Computed values

| crystal | space group | system | functional | result |
|---|---|---|---|---|
| WBa₂O₅ | Pnma, #62 | +0.75% [001]/[100] shear strain | r2SCAN meta-GGA | direction-averaged hole mass m_h (harmonic mean) 5.355 m0; total energy per atom referenced to zero strain 0.140 meV per atom; τ 0.376 GPa |
| C₁₂H₁₂S₄ | P2₁/c, #14 | under an applied pressure of 6 GPa | SCAN | direction-averaged hole mass m_h (harmonic mean) 0.580 m0 |
| LiSc2BiO6 | R3 | -2.25% biaxial strain in the (0001) plane | AM05 | direction-averaged hole mass m_h (harmonic mean) 1.765 m0 |
| PtZr₂S₆ | P3̄m1, #164 | - | rev-vdW-DF2 | direction-averaged hole mass m_h (harmonic mean) 0.932 m0 |